DFT results

At the r2SCAN+rVV10 level, the reaction GaCl3(g) → GaCl2* + Cl* (dissociative adsorption) at the two atoms of one dimer (bare As and bare As) on clean (001) surface of GaAs in the β2(2×4) structure (topmost dimer, cell area 2.55 nm²) (remark: not checked against measurements) shows a binding energy before reaction (negative if bound) of -1.65 eV and a product energy referenced to the separated reactants of -0.82 eV.